Computed values

Within r2SCAN+rVV10, a shorted capacitor of wurtzite Al0.67Sc0.33N (0001) between Pt(111) electrodes (8 cation planes thick, ordered alloy with zigzag chains of the rarer cation, fcc Pt strained to fit the film, abrupt single-domain model, with Al in place of the metal of the electrode's first plane at its top interface, polarized away from the top interface, at the interface that the polarization points away from) (remark: not checked against measurements; an electrode reconstructed) is found to have an interfacial density of contacts between film Al and electrode Al atoms of 3.6 per nm², a minimum Al–Al contact distance across the film/electrode interface of 2.89 angstrom, a mean interatomic distance for film–electrode Al···Al contacts of 2.89 angstrom, an areal density of contacts between scandium in the film and aluminum in the electrode of 3.6 per nm², a shortest Sc(film)–Al(electrode) distance of 3.21 angstrom and an interatomic distance averaged over Sc(film)···Al(electrode) contacts of 3.21 angstrom.